{"formula": "cubic pyrochlore calcium pyrotantalate", "case": "Cu substitutional on Ta, site fraction 1/8", "xc": "HSE06", "remark": "doubtful: the moment doesn't fit the electron count, so bands are partly filled on this k-mesh", "calculated widest gap near the Fermi level [eV]": 3.327, "calculated gap between filled and empty levels [eV]": 0.000, "net spin moment of the cell [μB]": 1, "largest spin moment on one atom [μB]": 0.246}